Calculated properties

## a-Si₃N₄, reaction Si-N + H2 → Si-H + H-N of one molecule with one Si-N bond, TS for attack on Si at one typical site: 1.74 Å bond, Si with 4 N neighbors, leaving N with 3 Si neighbors, angles to the bond 93° and 145°
r2SCAN+rVV10 results
remark: a learned potential made the glass; other bonds change too; the attacked bond doesn't fully break
imaginary wavenumber ν̃‡ with the spectator glass atoms fixed: 1316 cm^-1
Si–N distance for the scissile bond (attacked to departing atom): 1.85 Å
distance between the attacked Si and the attacking H of the molecule: 1.64 Å
distance between the molecule's attacking and transferred hydrogen atoms: 1.10 Å
distance between the leaving-group nitrogen and the transferring hydrogen: 1.27 Å

## gas-phase dissociative electron attachment e⁻ + GeH3(tBu) → GeH3⁻ + tBu
CCSD(T)//ωB97X-D3(BJ) results
remark: not checked against measurements
thermodynamic threshold energy at 0 K: 1.43 eV